{"compound": "cubic rhodium (Rh)", "space_group": "Fm-3m, no. 225", "system": "cleavage through a sheet of Mg on Rh sites in the (111) plane, 4.0 Mg per nm² or 1 per 4 primitive cells of the plane, neutral cell, cut between atomic planes 2.19 Å apart", "method": "PBEsol on rescaled r2SCAN geometries", "remark": "not checked against measurements; may be of another magnetic state", "change in rigid work of separation per Mg atom relative to the pure crystal [eV]": -0.38, "peak cohesive stress in unrelaxed cleavage, approximated by the stress at r2SCAN's peak-stress opening [GPa]": 34.7, "relative change in peak traction compared with the pure crystal, estimated at the r2SCAN peak opening [%]": -8.4}